Simulation summary

Formula  System  Functional  Remark  Quadrupole coupling eQVzz/h of ¹¹⁵In [MHz]  Net spin on the atom (in its Voronoi cell) [electrons]
bixbyite In$_{2}$O$_{3}$  vacant O site, charge +1, spin 1/2, about C1 symmetry, nucleus: In with 5 O at 2.10 to 2.18 Å, 4.12 Å from the atom with the most spin  PBEsol on HSE06 geometries  probably depends on the cell's size  309  0.039